Simulation summary

gallium arsenide GaAs, Ta in an interstitial position (Ta_i), q = +2, 3 unpaired spins, without phonon-carrier scattering / PBEsol (partly with r²SCAN force constants) + T-matrix and Boltzmann transport (remark: the same calculation in r2SCAN missed its lab check on dopants that give free carriers; the defect's scattering is probably a little low; leaves out scattering by the defect's spin or reorientation) / κL at 300 K with 1 × 10¹⁷ defects/cm³ 35.9 W/m·K / phonon thermal conductivity at 300 K and a defect density of 1 × 10¹⁸ cm⁻³ 35.4 W/m·K / lattice thermal conductivity κl (300 K, 1e19 defects/cm³) 31.3 W/m·K / κ_latt(300 K) at a defect concentration of 1×10²⁰ cm⁻³ 18.4 W/m·K / κL at 300 K with 1 × 10²¹ defects/cm³ 7.00 W/m·K
gallium nitride GaN, pair made of Be on the Ga site and Be in an interstitial position (Be_Ga–Be_i), charge state +1, Cs symmetry / PBEsol at r²SCAN's lattice / shortest Be–N bond length at the defect 1.597 angstrom / 2nd shortest Be–N bond length at the defect 1.690 angstrom
H-Si(110) surface with each top Si atom singly terminated, etch step (*Si)(*SiH)2Si• + HF(g) → (*Si)(*SiH)2SiF + H(g) (the dangling bond taking F from HF), supercell cross-section 1.25 nm² / r²SCAN+rVV10 (remark: its k-points omit Γ, so the gap may be too wide) / energy of the highest occupied state of the initial slab, referenced to vacuum -5.07 eV / pre-reaction lowest unoccupied energy level of the slab with respect to vacuum -3.86 eV / position of the slab's highest occupied electronic level after the step and loss of any gaseous product (vacuum level set to zero) -5.45 eV / E_LUMO of the reacted slab (E_vac = 0, any gas product removed) -3.37 eV
amorphous Al2O3/amorphous InGa3Zn2O8 heterostructure, added N atom (bonded to 1 H at 1.02 Å, 1 Ga at 1.88 Å, 1 Zn at 1.96 Å and 1 Al at 2.01 Å; 0.5 Å into the amorphous InGa3Zn2O8 from the interface) at N on O's site with added H (charge 0; 1.0 Å into the amorphous InGa3Zn2O8 from the interface) in a stack / r²SCAN ΔSCF on HSE06 geometries (remark: atoms' shifts narrowly missed their lab check; one small model of the interface) / N 1s BE vs. amorphous InGa3Zn2O8 VBM (calibrated to one measured line) 395.58 eV
Ta4N3 (I4/mmm), Fe migration by the interstitial mechanism, vacancy-ordered rock-salt structure / optB86b-vdW on r²SCAN geometries (remark: not checked against measurements) / barrier to long-range 3D migration 3.35 eV / dissolution energy of Fe at the rate-limiting saddle point (reference: bulk iron) 6.68 eV
HfZrO4 (Pc), La on Zr's site next to a vacancy of O, on the O site with 1 Hf + 2 Zr neighbours at a mean 2.11 Å, net spin 1 μB at charge +2 and 0 μB at charge +1 / DFT (r2SCAN) (remark: one charge would lose its carrier to a band; from an extrapolated curve; such barriers missed their lab check, and real ones can be far lower) / classical thermal barrier for electron capture from the 1D configuration-coordinate model, starting charge state +2 1.95 eV
H-terminated diamond(111), with one H on each top C atom, ordered monolayer of the alkyne C12H5F17 (C-H* + R-C≡CH → C-CH=CHR*, R = 1H,1H,2H,2H-perfluorodecyl), grafting density 2.61 molecules/nm², 1 per simulation cell / rev-vdW-DF2 (remark: this kind of calculation missed its lab check; such changes were mostly too negative) / vacuum level shift ΔE_vac on coating, excluding band bending 0.17 eV
4H-SiC (P63mc), Li on C's site, 4H polytype, quasi-cubic (k) C site, charge +1, Li relaxed off the site, like an interstitial beside a vacancy / DFT (PBEsol) (remark: from a small supercell, whose images affect the defect strongly) / interatomic distance between Li and the closest of the carbon atoms neighboring it or its unrelaxed position 1.90 angstrom / lithium–carbon separation (2nd–3rd closest C atoms neighbouring Li or its initial position) 1.95 angstrom / distance r(Li–Si) to the 2 nearest Si atoms adjacent to Li or to its site before relaxation 2.22 angstrom / distance r(Li–Si) to the 3rd–4th nearest Si (counting atoms neighbouring Li or its initial position) 2.32 angstrom / lithium–silicon separation for the 5th closest Si in the combined coordination environment of Li and its unrelaxed site 2.34 angstrom / lithium–silicon separation for the 6th closest Si in the combined coordination environment of Li and its unrelaxed site 2.35 angstrom
bare Al(111), C atom (in C3NiO3; bonded to O and Ni; one of 3 alike) of the adsorbed product of the step Ni(CO)4 → Ni(CO)3* + CO*, coverage 0.91 per nm² / r²SCAN ΔSCF on r²SCAN+rVV10 geometries (remark: not checked against measurements; the product may have lower forms) / C 1s BE shift (adsorbate-free surface WF added, ref. C bound to O and Ni in Ni(CO)4 gas) -3.46 eV / initial-state part of the C 1s shift (relative to C bonded to O and Ni in gaseous Ni(CO)4, after adding the adsorbate-free surface's work function) -0.12 eV / final-state (screening) part of the C 1s shift (relative to C bonded to O and Ni in gaseous Ni(CO)4, after adding the adsorbate-free surface's work function) -3.34 eV
MgO (Fm-3m), Li on Mg's site next to a vacancy of Mg, charge -1, spin 1, about C2v symmetry, nucleus: O with 5 Mg at 1.99 to 2.06 Å, 3.04 Å from the atom with the most spin, mean of 2 alike / PBEsol on HSE06 geometries / ¹⁷O isotropic hyperfine coupling constant -0.79 MHz / anisotropic ¹⁷O hyperfine coupling constant b (A∥ = a + 2b) -3.23 MHz / ¹⁷O quadrupolar coupling constant CQ 1.15 MHz / ∫(ρ↑ − ρ↓) dV over the atom's Voronoi cell 0.044 electrons
amorphous indium gallium oxide with an atomic In:Ga ratio of 1:1, O atom (neighbours Ga at 1.83 Å (which has 3 O), In at 2.06 Å (6 O), In at 2.10 Å (5 O); 2.4 Å from the defect) at an O vacancy holding one H (charge -1; as H on metal; the missing O was bonded to 1 In and 3 Ga; nearest metals In at 1.5 Å, Ga at 1.7 Å, Ga at 2.1 Å, Ga at 2.7 Å and Ga at 3.0 Å) / DFT (r2SCAN) (remark: not checked against measurements; a learned potential made the glass; metals trap two of the electrons, and in HSE06 such forms are almost never as stable as charge +1; includes a lasting rearrangement of the glass; without the cell's charged background, about 0.2 eV higher per unit of positive charge; with the core hole its sign may differ) / O 1s XPS binding energy shift (initial-state approximation) referenced to the mean of all O sites in the defect-free film -0.14 eV / O 1s binding energy shift in the initial-state approximation, relative to the same atom without the defect -0.58 eV
amorphous In-Ga-Zn oxide (In:Ga:Zn = 1:4:1), In atom (bonded to 6 O; 2.71 Å from the defect) at interstitial H (charge -1; as a hydroxyl; nearest metals Ga at 2.5 Å, Zn at 2.7 Å, In at 2.7 Å, Ga at 3.0 Å and In at 3.0 Å) / DFT (r2SCAN) (remark: not checked against measurements; a learned potential made the glass; it may ionize in a larger cell; metals trap two of the electrons, and in HSE06 such forms are almost never as stable as charge +1; includes a lasting rearrangement of the glass; without the cell's charged background, about 0.2 eV higher per unit of positive charge; with the core hole its sign may differ) / In 1s XPS binding energy shift (initial-state approximation) referenced to the mean of all In sites in the defect-free film -0.40 eV / In 1s binding energy shift in the initial-state approximation, relative to the same atom without the defect -0.10 eV
aqueous-phase oxidation of SiF3-SiH(SiH3)2 (a model cluster for silicon) by HO2⁻ at the Si-Si bond, explicit solvation by 3 extra H2O, etchant conc. 1 M, nonconcerted oxidation, alternate mechanism to the lowest found / ωB97M-V/C-PCM//B3LYP-D4 (remark: this method missed its lab check; rough, as a constrained structure stands in for a saddle) / free energy of activation ΔG_act (25 °C, max. rise from reactants or any prior minimum) 50.3 kJ mol⁻¹
α-Al2O3 (R-3c), pair made of Ca on the Al site and F on the O site (Ca_Al–F_O), charge +1, spin 1/2, about C1 symmetry, nucleus: Ca with 5 O at 2.07 to 2.30 Å and 1 F at 2.10 Å, part of the defect, 4.06 Å from the atom with the most spin / DD-PBE0 on HSE06 geometries (remark: the isotropic part lacks core polarization) / A_iso(⁴³Ca) -12.4 MHz / anisotropic ⁴³Ca hyperfine constant b (A∥ = a + 2b) -3.42 MHz
hydroxylated monoclinic HfO2(001), with 7.6 bridging OH per nm², reaction O-AlMe(OiPr)* + H2O → O-Al(OH)(OiPr)* + CH4 (co-reactant's ligand exchange; following O-H* + AlMe2(OiPr) → O-AlMe(OiPr)* + CH4; the grafted Al is bonded to two O and one OH of the surface), 1.06 nm² cell / transition-state theory on r²SCAN+rVV10 (remark: this method missed its lab check on barriers; the barrier may be largely the molecule's release from another site) / log10 of the reaction rate per free site (s⁻¹) from the gas phase at 1 Torr and 300 °C 2.9 / log10 of the reaction rate per free site (s⁻¹) from the gas phase at 1 Torr and 400 °C 2.9 / log10 of the rate constant (s⁻¹) for reaction from the adsorbed state at 100 °C -0.4 / log10 of the rate constant (s⁻¹) for reaction from the adsorbed state at 200 °C 2.6 / log10 of the rate constant (s⁻¹) for reaction from the adsorbed state at 300 °C 4.5 / log10 of the rate constant (s⁻¹) for reaction from the adsorbed state at 400 °C 5.8
layer of (100)-oriented o-Hf0.5Zr0.5O2 with an amorphous SiO2 underlayer, Hf atom (bonded to 6 O at 1.97 to 2.70 Å and 1 N at 2.05 Å; bonded to the added N; 1.3 Å into the orthorhombic Hf0.5Zr0.5O2 from the interface) at an O vacancy with added N (charge -1; 0.3 Å into the orthorhombic Hf0.5Zr0.5O2 from the interface) in a stack / r²SCAN ΔSCF on HSE06 geometries (remark: atoms' shifts narrowly missed their lab check; one small model of the interface; the alloy is an ordered stand-in; the frozen core made Hf's shifts 21% too large in test molecules) / Hf 4f binding energy shift with respect to the same atom without the defect -0.76 eV
α-quartz SiO2(10-10) with 7.6 vicinal silanols per nm², band of the rock of CH3 bonded to Si (mixed with the antisymmetric Si-C stretch of CH3 bonded to Si; motion of the slab's own bonds; the 3rd highest in wavenumber of 3 such; 2 modes per cell) at the reacting site after the step O-H* + SiMe3(NMe2) → O-SiMe3* + HNMe2, supercell cross-section 1.3 nm² / DFT (PBEsol) (remark: not checked against measurements; the product may have lower forms; less sure, as it couples to atoms that were held; rough, from few k-points) / IR band intensity per simulation cell (sum over both field directions parallel to the surface) 63 km/mol
bare Ge(001)-2×1 surface, reaction GeH3CH3(g) → GeH2CH3* + H* (dissociative adsorption) at the two atoms of one dimer (bare Ge and bare Ge), periodic surface cell, 2.56 nm² / transition-state theory on RPBE//r²SCAN+rVV10 (remark: r2SCAN+rVV10 missed its lab check on barriers) / log10 of the reaction rate per free site in s⁻¹ from the gas at 1 Torr and 300 °C -5.0 / log10 of the reaction rate per free site in s⁻¹ from the gas at 1 Torr and 400 °C -4.0 / log10 of the reaction rate per free site in s⁻¹ from the gas at 1 Torr and 500 °C -3.2
amorphous indium zinc oxide with an atomic In:Zn ratio of 1:2, O atom (bonded to 4 Zn; to 1 In and 3 Zn without the defect; 2.72 Å from the defect) at interstitial H (charge -1; as a hydroxyl; nearest metals Zn at 2.5 Å, Zn at 2.6 Å, Zn at 2.7 Å, Zn at 2.8 Å and Zn at 2.9 Å) / HSE06 on r²SCAN geometries (remark: such values missed their lab check; a learned potential made the glass; it may ionize in a larger cell; metals trap two of the electrons, and in HSE06 such forms are almost never as stable as charge +1; includes a lasting rearrangement of the glass; the sign means little, as η is near 1) / ¹⁷O C_Q 3.37 MHz
vacancy-compensated Sc-doped Pca2₁ Hf0.5Zr0.5O2, Sc on 12.5% of cation sites and vacancies on 3.12% of O sites, (111) layer under equibiaxial strain of 0%, one Hf14Zr14Sc4O62 special quasi-random cell, domain-wall-free switching through Pbcm with oxygen displaced across the cation layers / r²SCAN+rVV10 / cell volume per cation at the saddle point 33.06 Å^3 / theoretical bandgap (at the transition state) 3.67 eV
gallium phosphide GaP, W on the Ga site (W_Ga), charge +1, spin 1, about Td symmetry, nucleus: W with 4 P at 2.36 Å, part of the defect and with the most spin / DD-PBE0 on HSE06 geometries (remark: transition-metal guests' couplings missed their lab check; the orbital term is left out, and may be large; the isotropic part lacks core polarization) / anisotropic ¹⁸³W hyperfine coupling constant b (A∥ = a + 2b) 0.00 MHz
polar orthorhombic Hf0.5Zr0.5O2(111) thin film (space group Pca2_1) with platinum (111) top and bottom electrodes shorted together, 6 cation planes thick, ordered alloy, fcc Pt strained to fit the film, abrupt single-domain model, polarization counted from cubic fluorite, with 1 O added for each outermost cation at its top interface, at the bottom electrode / PBEsol on r²SCAN+rVV10 geometries (remark: the same calculation in r2SCAN+rVV10 missed its lab check; an electrode reconstructed; includes any change in the interface's bonding) / change in electron Schottky barrier height on polarization reversal (P away from minus toward the electrode) 0.18 eV
B interstitial at the (011) twin boundary in MnP-type NiSi, 0.66 nm² per solute atom / DFT (PBEsol) (remark: not checked against measurements) / Rice-Wang ΔW_sep per solute, no solute migration to a better surface site after cleavage (< 0 embrittling) -0.98 eV
H2* → 2 H* on Br-precovered Mo(321) (7.2 Br/nm²), cell cross-section 1.11 nm^2 / harmonic transition-state theory on optB88-vdW//rev-vdW-DF2 (remark: the same calculation in rev-vdW-DF2 missed its lab check on clean surfaces' barriers) / log10(k1/s⁻¹), forward step, T = 200 °C 12.4 / log10(k1/s⁻¹), forward step, T = 300 °C 12.5 / log10(k1/s⁻¹), forward step, T = 400 °C 12.6 / log10(k_rev/s⁻¹) at 300 °C, per site at unit coverages 2.1 / log10 of the unblocked reaction probability per gas-surface encounter at 300 °C (no blocking by the layer) -1.1